Q: What does PBEsol on rescaled r2SCAN geometries give for the V_Ta–B complex in hexagonal TaSi2 [P6_222] (B next to 4 Si, including the vacancy's formation, B taken from α-rhombohedral B, removed Ta referred to the pure element) (remark: not checked against measurements)?
A: The solution energy without ZPE correction is 4.32 eV.

Q: What does DD-r2SCAN give for Ca(Sn) in rutile SnO2 (net spin 1 μB at charge -1 and 0 μB at charge -2) (remark: the carrier changes its orbital on the way; from an extrapolated curve; such barriers missed their lab check, and real ones can be far lower)?
A: The classical thermal barrier for hole capture from the 1D configuration-coordinate model, starting charge state -2 is 0.08 eV.

Task: estimate the r2SCAN+rVV10 result for the band of the Al-F stretch of F bonded to Al and Mo (the lower in wavenumber of 2 such; 3 modes per cell) at the reacting site after the step MoF6 → MoF5* + F* on bare (111)-oriented Al (1.1 nm² cell) (remark: such values missed their lab check in r2SCAN+rVV10; the product may have lower forms).
Answer: ω_harm (lowest mode of the band) 495 cm^-1 and harmonic wave number of the uppermost mode in the band 512 cm^-1

Task: estimate the rev-vdW-DF2 result for Si2Cl6 adsorbed on Co/Si-terminated CoSi(100) precovered with 6.8 Cl per nm² (1.17 nm² cell) (remark: this method missed its lab check on clean surfaces).
Answer: E_ads (negative if bound) -0.47 eV

Task: estimate the HSE06 on r2SCAN geometries result for a Ga atom (bonded to 4 O; 2.98 Å from the defect) at an O vacancy with one H 2.1 Å away (charge -1; as H on metal; the missing O was bonded to 2 In, 1 Ga and 1 Zn; the metals nearest to the vacant site are In at 1.3 Å, In at 2.1 Å, Ga at 2.3 Å, Zn at 2.7 Å and Ga at 3.4 Å) in InGaZnO4 (amorphous, quench rate = 3 K/ps) (remark: such values missed their lab check; a learned potential made the glass; metals trap two of the electrons, and in HSE06 such forms are almost never as stable as charge +1).
Answer: ⁷¹Ga NMR quadrupolar coupling parameter C_Q -23.0 MHz

Task: estimate the DFT-LDA result for antipolar orthorhombic (Pbca) HfO2 with N on 3.12% of the anion sites and F on 3.12% of the anion sites (stress-free, Hf32O60N2F2 cell) (remark: not checked against measurements).
Answer: pseudocubic lattice parameter, shortest axis 4.958 Å, length of the middle pseudocubic axis 5.018 Å and longest pseudocubic axis 5.176 Å

Q: What does HSE06-D3//r2SCAN+rVV10 give for ZrCl4 on unterminated 4H-SiC(11-20) (coverage 0.93 per nm², intact) (remark: the same calculation in r2SCAN+rVV10 missed its lab check)?
A: The adsorption energy E_ads (negative = exothermic) is -3.57 eV.

Task: estimate the transition-state theory on HSE06-D3(BJ)//r2SCAN+rVV10 result for the etch step PF3(g) → F (on 1 Si) + PF2 (on 1 Ge) (PF3 breaking its P-F bond) on bare Si0.5Ge0.5(100) surface, buckled-dimer p(2×2) phase (1.22 nm² cell) (remark: not checked against measurements; a higher saddle may lie on the way; one random arrangement of the alloy).
Answer: log10 reaction rate (s⁻¹ per free site, from gas, 1 Torr, 250 °C) 3.3, log10 reaction rate (s⁻¹ per free site, from gas, 1 Torr, 600 °C) 2.7, log₁₀ of the surface reaction rate constant k (s⁻¹) from the adsorbed state at 25 °C 1.1, log₁₀ of the surface reaction rate constant k (s⁻¹) from the adsorbed state at 250 °C 6.2 and log₁₀ of the surface reaction rate constant k (s⁻¹) from the adsorbed state at 600 °C 8.9